Simulation summary

Formula  System  Theory  Remark  Result
one molybdenum atom on free-standing monolayer 1H-TaS₂ with oxygen in place of one sulfur of the upper face  at its deepest site  rev-vdW-DF2  -  height above the mid-plane of the sheet -1.75 Å; Mo Bader charge 0.81 e; Mo magnetic moment (Hirshfeld) 0.00 μB; total magnetic moment 0 μB; shortest Mo-S distance 2.27 Å; shortest Mo-Ta distance 2.44 Å
one V atom on a substrate-free InSe single layer with an isolated Se vacancy in the uppermost Se plane  where it lands from below  r2SCAN+rVV10  this method missed its lab check  height above the mid-plane of the sheet -3.06 Å
Cu single atom + V_Se(top) in free-standing GaSe monolayer  where it lands from above  r2SCAN+rVV10  this method missed its lab check  height above the mid-plane of the sheet 2.19 Å
one Co adatom on free-standing monolayer h-BN with a Stone-Wales defect  at its deepest site  r2SCAN+rVV10  the atom heals the defect  height above the mid-plane of the sheet 1.84 Å; Co Bader charge 0.12 e; Co magnetic moment (Hirshfeld) 2.78 μB; total magnetic moment 3 μB; shortest Co-B distance 2.32 Å; shortest Co-N distance 2.34 Å
Mn adatom on free-standing 1H-MoSe₂ monolayer with a MoSe_3 vacancy cut from the upper face, one Mo removed with three of its Se neighbours  where it lands from below  r2SCAN+rVV10  this method missed its lab check  height above the mid-plane of the sheet -0.53 Å
one Ni atom on free-standing monolayer InSe with one Se vacancy in the upper face  at the transition state for passing through  r2SCAN+rVV10  -  height above the mid-plane of the sheet -1.31 Å; Ni Bader charge 0.00 e; Ni magnetic moment (Hirshfeld) 0.00 μB; total magnetic moment 0 μB; shortest Ni-In distance 2.42 Å; shortest Ni-Se distance 2.48 Å
In adatom on a free-standing h-BN monolayer with a 21.8° 5-7 grain boundary with N-N bonds  at the transition state for passing through  r2SCAN+rVV10  -  height above the mid-plane of the sheet 0.11 Å; In Bader charge 1.63 e; In magnetic moment (Hirshfeld) 0.04 μB; total magnetic moment 1 μB; shortest In-N distance 1.97 Å; shortest In-B distance 2.39 Å
isolated Ir atom on substrate-free 1H-MoS₂ single layer with a same-side S vacancy pair on nearest-neighbour sites of the upper face  where it lands from above  r2SCAN+rVV10  this method missed its lab check  height above the mid-plane of the sheet 1.82 Å
one nickel atom on an unsupported 1T-phase ZrS₂ monolayer with one sulfur vacancy on the upper side  where it lands from above  r2SCAN+rVV10  this method missed its lab check  height above the mid-plane of the sheet 1.61 Å
one silver atom on free-standing monolayer 1H-MoS₂ with oxygen in place of one sulfur of the upper face  at the transition state for passing through  r2SCAN+rVV10  -  height above the mid-plane of the sheet -0.10 Å; Ag Bader charge 0.16 e; Ag magnetic moment (Hirshfeld) 0.05 μB; total magnetic moment 1 μB; shortest Ag-S distance 2.34 Å; shortest Ag-Mo distance 2.43 Å
lone gallium atom on a free-standing one-layer 1H-MoS₂ membrane with one missing S atom in the top face  where it lands from above  r2SCAN+rVV10  this method missed its lab check  height above the mid-plane of the sheet 2.64 Å
lone iron atom on a free-standing one-layer 1H-WSe₂ membrane with one missing Se atom in the top face  where it lands from above  r2SCAN+rVV10  this method missed its lab check  height above the mid-plane of the sheet 1.74 Å
one manganese atom on an unsupported 1T-phase PtSe₂ monolayer with one selenium vacancy on the upper side  at the transition state for passing through  r2SCAN+rVV10  the top is a crossing of two electronic states  height above the mid-plane of the sheet -0.58 Å; Mn Bader charge 1.09 e; shortest Mn-Se distance 2.43 Å; shortest Mn-Pt distance 2.44 Å; E_def of the sheet 4.26 eV
one iron atom on free-standing monolayer 1H-MoTe₂ with oxygen in place of one tellurium of the upper face  at its deepest site  r2SCAN+rVV10  -  height above the mid-plane of the sheet 0.85 Å; Fe Bader charge 0.52 e; Fe magnetic moment (Hirshfeld) 2.51 μB; total magnetic moment 2 μB; shortest Fe-O distance 1.86 Å; shortest Fe-Mo distance 2.29 Å
one aluminum atom on an unsupported 1T-phase HfSe₂ monolayer with one selenium vacancy on the upper side  at the transition state for passing through  r2SCAN+rVV10  -  height above the mid-plane of the sheet -2.08 Å; Al Bader charge 1.86 e; shortest Al-Se distance 2.32 Å; shortest Al-Hf distance 3.11 Å; E_def of the sheet 1.47 eV
one Y atom on free-standing monolayer 1H-NbS2 with one S vacancy in the upper face  where it lands from below  rev-vdW-DF2  the same calculation in r2SCAN+rVV10 missed its lab check  height above the mid-plane of the sheet -2.88 Å
one cobalt atom on an unsupported 1T-phase SnS₂ monolayer with one sulfur vacancy on the upper side  where it lands from below  r2SCAN+rVV10  this method missed its lab check  height above the mid-plane of the sheet -1.99 Å
one Sb atom on free-standing monolayer 1H-TaS2 with O in place of one S of the upper face  at the transition state for passing through  rev-vdW-DF2  -  height above the mid-plane of the sheet -0.99 Å; Sb Bader charge 0.58 e; Sb magnetic moment (Hirshfeld) 0.00 μB; total magnetic moment 0 μB; shortest Sb-S distance 2.39 Å; shortest Sb-Ta distance 2.67 Å
one Na atom on free-standing monolayer h-BN with a Stone-Wales defect  where it lands from below  r2SCAN+rVV10  this method missed its lab check; the atom heals the defect  height above the mid-plane of the sheet -3.63 Å
Ni adatom on a free-standing h-BN monolayer with a 21.8° 5-7 grain boundary with B-B bonds  where it lands from below  r2SCAN+rVV10  this method missed its lab check  height above the mid-plane of the sheet -1.34 Å
Ti single atom + V_Se(top) in free-standing GaSe monolayer  where it lands from below  r2SCAN+rVV10  this method missed its lab check  height above the mid-plane of the sheet -3.49 Å
one Ta atom on free-standing monolayer 1H-WS2 with a vacancy of one W and three of its S neighbours (cut from the upper face)  where it lands from below  r2SCAN+rVV10  this method missed its lab check  height above the mid-plane of the sheet -0.17 Å
one nickel atom on an unsupported 1T-phase TiS₂ monolayer with one sulfur vacancy on the upper side  where it lands from above  r2SCAN+rVV10  this method missed its lab check  height above the mid-plane of the sheet 0.91 Å
isolated Al atom on substrate-free 1H-WS₂ single layer with a same-side S vacancy pair on nearest-neighbour sites of the upper face  where it lands from above  r2SCAN+rVV10  this method missed its lab check  height above the mid-plane of the sheet 2.02 Å
one molybdenum atom on an unsupported 1T-phase ZrS₂ monolayer with one sulfur vacancy on the upper side  where it lands from above  r2SCAN+rVV10  this method missed its lab check  height above the mid-plane of the sheet 2.06 Å
Ag adatom on free-standing 1H-WS₂ monolayer with a WS_3 vacancy cut from the upper face, one W removed with three of its S neighbours  at the transition state for passing through  r2SCAN+rVV10  -  height above the mid-plane of the sheet -1.25 Å; Ag Bader charge 0.21 e; Ag magnetic moment (Hirshfeld) 0.05 μB; total magnetic moment 1 μB; shortest Ag-S distance 2.44 Å; shortest Ag-W distance 2.75 Å
one molybdenum atom on an unsupported 1T-phase HfS₂ monolayer with one sulfur vacancy on the upper side  where it lands from above  r2SCAN+rVV10  this method missed its lab check  height above the mid-plane of the sheet 2.05 Å
one gallium atom on an unsupported 1T-phase HfS₂ monolayer with one sulfur vacancy on the upper side  where it lands from above  r2SCAN+rVV10  this method missed its lab check  height above the mid-plane of the sheet 2.63 Å
unsupported single-layer h-BN containing one N monovacancy (V_N) with a single O atom on it  the relaxed defect's two sides differ, and one is called the upper, where it lands from above  r2SCAN+rVV10  -  height above the sheet's mid-plane 0.08 Å; Bader charge q on the O atom -1.66 e; magnetic moment in the PAW sphere of O 0.03 μB; minimum O(guest)–B(sheet) distance 1.44 Å; maximum displacement d_max of any atom in the sheet 0.74 Å; total spin magnetic moment 1 μB
lone scandium atom on a free-standing one-layer 1H-MoSe₂ membrane with one missing Se atom in the top face  where it lands from above  r2SCAN+rVV10  this method missed its lab check  height above the mid-plane of the sheet 2.05 Å
one Pd atom on free-standing monolayer 1H-WSe2 with a vacancy of one W and three of its Se neighbours (cut from the upper face)  where it lands from above  r2SCAN+rVV10  this method missed its lab check  height above the mid-plane of the sheet 0.04 Å
one Nb atom on free-standing monolayer h-BN with a 21.8° tilt boundary of pentagons and heptagons, with B-B bonds  where it lands from above  r2SCAN+rVV10  this method missed its lab check  height above the mid-plane of the sheet 2.09 Å